Compound & Symmetry & Case & Method & Shortest Cl-Ru distance [Å] & Shortest Cl-Ti distance [Å] & Distance of Cl from the nearest ideal Ti site (a vacated one) [Å] \\
\hline
RuTi & Pm$\bar{3}$m & one Cl atom captured by the Ti monovacancy, Cl with 8 Ru and 5 Ti neighbors & r²SCAN & 2.46 & 2.74 & 0.40 \\